Computed values

Crystal & Space group & Case & Functional & Remark & Result & lab value \\
\hline
Ga$_6$AsSb$_5$ & R3, rhombohedral & lead-for-gallium substitution ($\mathrm{Pb_{Ga}}$) (site 4 of 4), 1 in 12 & DFT-r2SCAN & - & a 7.489 Å; lattice constant c 21.22 Å; average distance from the dopant site to its 4 nearest neighbors 2.929 Å; relative change in volume per atom 3.251 % & - \\
CaRh2GaSi & I4mm & - & DFT-r2SCAN & - & a 4.150 Å; lattice constant c 10.08 Å; ρ$_{calc}$ 6.574 g/cc; average nearest-neighbor distance ⟨d$_{NN}$⟩ 2.538 Å; shortest interatomic distance 2.342 Å & - \\
hafnium tantalum aluminum carbide (Hf$_2$Ta$_2$AlC$_3$) & P6$_3$/mmc, hexagonal & gallium-for-aluminum substitution ($\mathrm{Ga_{Al}}$), 25% Ga & DFT-r2SCAN & - & a 3.192 Å; lattice constant c 24.34 Å; average distance from the dopant site to its 12 nearest neighbors 3.002 Å; relative change in volume per atom -0.143 % & - \\
rhombohedral chromium trichloride & - & cadmium-for-chromium substitution ($\mathrm{Cd_{Cr}}$), 1 in 8 & r2SCAN+rVV10 & - & a 6.023 Å; lattice constant c 17.08 Å; average distance from the dopant site to its 6 nearest neighbors 2.585 Å; relative change in volume per atom 2.064 % & - \\
BaScSn & P4/nmm & - & DFT-r2SCAN & - & a 5.051 Å; lattice constant c 8.052 Å; ρ$_{calc}$ 4.867 g/cc; average nearest-neighbor distance ⟨d$_{NN}$⟩ 3.222 Å; shortest interatomic distance 2.980 Å & - \\
indium gallium nitride (In$_4$Ga$_3$N$_7$) & R3m, rhombohedral & - & DFT-r2SCAN & - & a 3.377 Å; lattice constant c 58.49 Å & - \\
ruthenium tungsten oxide (RuWO$_5$) & Amm2, orthorhombic & sulfur-for-oxygen substitution ($\mathrm{S_{O}}$) (next to 2 Ru and 1 W), 1 in 20 & DFT-r2SCAN & doubtful: the cells may differ in a second way, such as a distortion that only some of them made, so their differences needn't come from the stated change & a 3.692 Å; b lattice parameter 4.122 Å; lattice constant c 12.34 Å; average distance from the dopant site to its 3 nearest neighbors 2.295 Å; relative change in volume per atom 4.464 % & - \\
silver titanium selenide (Ag$_4$TiSe$_4$) & I$\bar{4}$, tetragonal & iodine-for-selenium substitution ($\mathrm{I_{Se}}$), 1 in 20 & DFT-PBEsol & - & a 6.079 Å; lattice constant c 11.70 Å; average distance from the dopant site to its 5 nearest neighbors 3.222 Å; relative change in volume per atom 0.744 % & - \\
vanadium boride (VB$_3$) & C2/m, monoclinic & aluminum-for-boron substitution ($\mathrm{Al_{B}}$) (4-fold site), 1 in 18 & DFT-r2SCAN & - & a 7.752 Å; b lattice parameter 2.982 Å; lattice constant c 5.938 Å; average distance from the dopant site to its 4 nearest neighbors 2.091 Å; relative change in volume per atom 5.059 % & - \\
La-Ni-Cu compound LaNiCu$_2$ & P$\bar{1}$, triclinic & - & DFT-r2SCAN & - & a 4.816 Å; b lattice parameter 5.233 Å; lattice constant c 6.554 Å; ρ$_{calc}$ 7.910 g/cc; average nearest-neighbor distance ⟨d$_{NN}$⟩ 2.572 Å; shortest interatomic distance 2.398 Å & - \\
beryllium cadmium zinc telluride (BeCd$_2$ZnTe$_4$) & Cm, monoclinic & - & DFT-HSE06 & - & a 7.581 Å; b lattice parameter 4.380 Å; lattice constant c 14.63 Å; ρ$_{calc}$ 5.536 g/cc; average nearest-neighbor distance ⟨d$_{NN}$⟩ 2.629 Å; average bond length from Be to its 4 closest atoms 2.577 Å & - \\
Ti-Pd-Sn compound TiPd$_{14}$Sn & P4/mmm, tetragonal & - & DFT-r2SCAN & - & a 5.578 Å; lattice constant c 7.794 Å & - \\
L21 NbRu$_2$Al & - & lead-for-ruthenium substitution ($\mathrm{Pb_{Ru}}$), 1 in 16 & DFT-r2SCAN & - & a 6.206 Å; average distance from the dopant site to its 8 nearest neighbors 2.794 Å; relative change in volume per atom 2.465 % & - \\
SrMnF6 & R-3m & - & DFT-r2SCAN & - & a 7.113 Å; lattice constant c 6.769 Å & a = 7.02, c = 6.78 Å (BaGeF6 type, powder, X-ray diffraction) \\
Pt-Ni-Cu-Al compound PtNi$_4$CuAl$_6$ & P4mm, tetragonal & - & DFT-r2SCAN & - & a 4.116 Å; lattice constant c 8.770 Å & - \\
Ta2NbGa2 & P4/mbm & Hf substituting for Ta, 1 in 12 & DFT-r2SCAN & - & a 6.890 Å; lattice constant c 3.509 Å; average distance from the dopant site to its 6 nearest neighbors 2.720 Å; relative change in volume per atom 0.747 % & - \\
Ni$_9$Ge$_2$As & P4/mmm, tetragonal & - & DFT-r2SCAN & - & a 3.537 Å; lattice constant c 10.62 Å & - \\
Hf-Ti-Mn-Rh compound HfTiMnRh & - & (110) thin film, about 9 Å thick & DFT-PBEsol & - & a 4.351 Å; b lattice parameter 6.212 Å; average nearest-neighbor distance ⟨d$_{NN}$⟩ 2.552 Å; thickness between the outermost atoms 6.822 Å & - \\
inverse perovskite Ca₃TlN & - & Na substituting for Ca, 1 of 24 replaced & DFT-r2SCAN & - & a 4.915 Å; average distance from the dopant site to its 2 nearest neighbors 2.617 Å; relative change in volume per atom -0.070 % & - \\
tungsten molybdenum chromium carbide (W$_2$Mo$_2$CrC$_5$) & Amm2, orthorhombic & oxygen-for-carbon substitution ($\mathrm{O_{C}}$) (site 4 of 5), 1 in 25 & DFT-r2SCAN & - & a 2.797 Å; b lattice parameter 2.878 Å; lattice constant c 24.79 Å; average distance from the dopant site to its 6 nearest neighbors 2.211 Å; relative change in volume per atom -0.036 % & - \\
Co$_2$Ni$_2$GeSi$_3$ & Pm, monoclinic & platinum-for-cobalt substitution ($\mathrm{Pt_{Co}}$) (10-fold site), 1 in 8 & DFT-PBEsol & - & a 5.236 Å; b lattice parameter 3.201 Å; lattice constant c 5.794 Å; average distance from the dopant site to its 10 nearest neighbors 2.549 Å; relative change in volume per atom 1.875 % & - \\
ZrTaCSn & P$\bar{3}$m1, trigonal & - & DFT-r2SCAN & - & a 3.324 Å; lattice constant c 14.08 Å & - \\
ilmenite cadmium metastannate & - & arsenic-for-oxygen substitution ($\mathrm{As_{O}}$), 1 in 24 & DFT-r2SCAN & - & a 5.581 Å; lattice constant c 15.24 Å; average distance from the dopant site to its 3 nearest neighbors 2.342 Å; relative change in volume per atom 4.984 % & - \\
lanthanum oxide (LaO$_2$) & Immm, orthorhombic & zirconium-for-lanthanum substitution ($\mathrm{Zr_{La}}$), 1 in 10 & DFT-r2SCAN & - & a 3.674 Å; b lattice parameter 4.343 Å; lattice constant c 11.88 Å; average distance from the dopant site to its 8 nearest neighbors 2.229 Å; relative change in volume per atom -4.382 % & - \\
vanadium molybdenum tantalum sulfide (VMo$_2$TaS$_8$) & Pmm2, orthorhombic & niobium-for-molybdenum substitution ($\mathrm{Nb_{Mo}}$) (site 2 of 2), 1 in 4 & r2SCAN+rVV10 & - & a 3.239 Å; b lattice parameter 12.21 Å; lattice constant c 5.617 Å; average distance from the dopant site to its 6 nearest neighbors 2.453 Å; relative change in volume per atom 1.415 % & - \\
Sr2CuZn2Sb3 & P63/mmc & Hg substituting for Cu, 1 in 6 & DFT-r2SCAN & - & a 4.554 Å; lattice constant c 24.18 Å; average distance from the dopant site to its 3 nearest neighbors 2.806 Å; relative change in volume per atom 1.257 % & - \\
wolframite-type MgMoO4 & P2/c & Pb substituting for Mg, 1 in 4 & DFT-r2SCAN & - & a 4.837 Å; b lattice parameter 5.811 Å; lattice constant c 5.025 Å; average distance from the dopant site to its 6 nearest neighbors 2.413 Å; relative change in volume per atom 8.120 % & - \\
Pd5SnSe2 & - & Ni substituting for Pd (10-fold site) in a sheet, 1 in 20 & DFT-r2SCAN & - & a 4.012 Å; thickness between the outermost atoms 6.911 Å; average distance from the dopant site to its 2 nearest neighbors 2.311 Å; relative change in area per atom -0.916 % & - \\
TiPdGe & P-62m & Cd substituting for Ge (next to 6 Pd and 3 Ti), 1 in 9 & DFT-r2SCAN & - & a 6.620 Å; lattice constant c 3.749 Å; average distance from the dopant site to its 9 nearest neighbors 2.708 Å; relative change in volume per atom 1.702 % & - \\
titanium vanadium indium carbide (TiVInC) & P$\bar{3}$m1, trigonal & - & DFT-r2SCAN & - & a 3.080 Å; lattice constant c 13.77 Å & - \\
nickel monosilicide (NiSi) & C2/m, monoclinic & - & DFT-r2SCAN & - & a 7.871 Å; b lattice parameter 2.968 Å; lattice constant c 5.655 Å; ρ$_{calc}$ 6.022 g/cc; average nearest-neighbor distance ⟨d$_{NN}$⟩ 2.279 Å; β (conventional cell) 133.6 deg & NiSi (Pnma): density = 5.92 g/cm³ \\
lithium platinum silicide (Li$_4$Pt$_3$Si) & R32, rhombohedral & antimony-for-silicon substitution ($\mathrm{Sb_{Si}}$), 1 in 4 & DFT-r2SCAN & - & a 7.004 Å; lattice constant c 16.46 Å; average distance from the dopant site to its 10 nearest neighbors 2.705 Å; relative change in volume per atom 3.231 % & - \\